Compound  Case  Theory  Remark  Result
superlattice of alternating (001) layers of anatase TiO2 and ZrO2  periodic 2/1 stack of cation planes, vanishing stress tensor, sp. gr. C2/c  r2SCAN+rVV10  not checked against measurements  ECoN(Zr) 5.7; largest Zr displacement magnitude u_max from ideal positions 0.01 angstrom; largest O displacement magnitude u_max from ideal positions 0.18 angstrom
polar o-phase of ZrO2 (Pca2₁)  epitaxially strained to the (011) plane of the polar phase at -1% biaxial strain, in its own lowest-energy orientation  r2SCAN+rVV10  -  ECN of Zr 6.8; mean interatomic distance from Zr to its bonded neighbors 2.141 angstrom; ECN of O 3.4; mean interatomic distance from O to its bonded neighbors 2.139 angstrom
perovskite BaZrO3 with 1 Sc for Zr and 1 F for O in 8 formula units  lowest arrangement found, stress-free, space group Pm  r2SCAN+rVV10  not checked against measurements; its symmetry isn't settled  ECoN(Zr) 6; largest Zr displacement magnitude u_max from ideal positions 0.12 angstrom; ⟨Sc–X⟩ bond length 2.093 angstrom; shortest bond distance involving scandium 2.030 angstrom; ECoN(Sc) 5.9; largest Sc displacement magnitude u_max from ideal positions 0.08 angstrom